Calculated properties

Calculations on a random alloy of ZnAl1.25Ga0.75O4 (Fd-3m) with HSE06 yield a calculated band gap E$_g$ of 5.4 eV.

Calculations on the (001) CuAl2-type Mo$_2$B surface (terminated by a half layer of B, with 2 Mo beneath) with r²SCAN yield a work function of 5.0 eV.

Calculations on O vacancy in Zn2WO4 (C2/c) with HSE06 yield an E(+/2+) - E$_{VBM}$ of 0.32 eV, an E$_{CBM}$ - E(+/2+) of 1.55 eV, an E(0/+) - E$_{VBM}$ of 0.97 eV, an E$_{CBM}$ - E(0/+) of 0.90 eV, an E(−/0) - E$_{VBM}$ of 1.17 eV and an E$_{CBM}$ - E(−/0) of 0.70 eV.

Calculations on Li incorporated on the Ca sublattice in CaB$_4$S$_7$ (Pmn2$_1$) with DD-RSH-CAM (remark: further charges may be stable) yield an E(0/+) - E$_{VBM}$ of 0.23 eV, an E$_{CBM}$ - E(0/+) of 3.95 eV, an E(−/0) - E$_{VBM}$ of 0.64 eV and an E$_{CBM}$ - E(−/0) of 3.54 eV.